Computed values

- LaC<sub>7</sub> (C2/m, no. 12): r2SCAN+D4 theoretical energy band gap 0.0 eV
- Cu<sub>2</sub>PdMoTe<sub>4</sub> (P-42m, no. 111): r²SCAN mass density 6.64 g/cm^3, E<sub>hull</sub> (compound itself excluded from the hull) 2 meV atom⁻¹, atomization energy per atom 3.56 eV/atom